Formula & Theory & Remark & Activation barrier from the separately adsorbed reactants [eV] \\
\hline
reaction NH* + O* → OH* + N* on Si-terminated hexagonal MoSi2(10-11) & rev-vdW-DF2 & this method missed its lab check & 0.94 \\
conversion of surface-bound Al(CH$_3$)$_3$Cl and WCl$_5$ into surface-bound Al(CH$_3$)$_2$Cl and W(CH$_3$)Cl$_5$ on W(110) & optB88-vdW//rev-vdW-DF2 & the same calculation in rev-vdW-DF2 missed its lab check; a bond is so stretched that an adsorbate may be little more than its pieces; the path may not begin at the reactant's pose; only an estimate, as no saddle converged; the top lies below the separated reactants or products & 1.70 \\
elementary step HI* + O* → OH* + I* on Mo$_3$Si(110) with Si termination & optB88-vdW//rev-vdW-DF2 & the same calculation in rev-vdW-DF2 missed its lab check; the top lies below the separated reactants or products & -0.02 \\
reaction C$_2$H$_4$* + O* → CH$_2$CH* + OH* on the Rh(111) surface & optB88-vdW//rev-vdW-DF2 & the same calculation in rev-vdW-DF2 missed its lab check & 1.53 \\